Crystal  Symmetry  Functional  Calculated electronic band gap [eV]
scandium(III) telluride  #70  HSE  0.70
RbKZnBr4  #63  r²SCAN  4.29
TlNp2O6  #129  r²SCAN  1.23
SrIn2P2  P63/mmc  HSE  1.02
cubic double perovskite Cs2NaBiI6  -  r²SCAN+rVV10  2.55
Lu2MgSe4  Imma  HSE  1.97
LaMg3P3  P-31m  HSE  1.60
rock-salt-derived Mg2NbN3  #12  HSE  1.78
2H-LiTaSe2  #194  HSE  1.03
NaGaGe2O6  #15  r²SCAN  3.65
double perovskite La2CoRuO6  -  r²SCAN+U  0.44
Li4TaO4F  #12  HSE  4.21
pyrochlore gadolinium hafnate  -  r²SCAN  3.96
Li2SnTe2  P-3m1  HSE  1.15
LaIrC2  Amm2  r²SCAN  0.00
Na3Sc3Zr2Se10  #12  r²SCAN+rVV10  0.78